DFT results

Compound & Space group & System & Theory & Result \\
\hline
Ti2Co & I4/mmm & +2.4% uniaxial strain along [110], other dimensions held & PET-OMat-S (machine-learned potential) & E(ε) − E(0) 5.317 meV/atom; stress along the uniaxial loading direction (positive for tension) 4.925 GPa \\
ordered Mg$_{0.5}$Cd$_{0.5}$Se$_{0.5}$Te$_{0.5}$ & R3m, rhombohedral & -2% biaxial strain in the (10-10) plane & r2SCAN meta-GGA & E(ε) − E(0) 5.386 meV/atom; mean biaxial stress (tension positive) -1.343 GPa \\
cubic CoGe & - & +1.5% biaxial strain in the (111) plane & PET-OMat-S (machine-learned potential) & E(ε) − E(0) 4.764 meV/atom; mean biaxial stress (tension positive) 3.996 GPa \\
Fe$_5$Ta$_4$Ti & P4/mmm, tetragonal & +2.4% biaxial strain in the (001) plane & EAM (force field) & E(ε) − E(0) 6.015 meV/atom; mean biaxial stress (tension positive) 3.106 GPa \\